First-principles data

formula, space group, functional, occupation n_6p per Po atom, Po 6p-band center vs. VBM (occupied states) [eV]
K8Sb2Po, "Immm, orthorhombic", r²SCAN+rVV10, 5.3, -1.91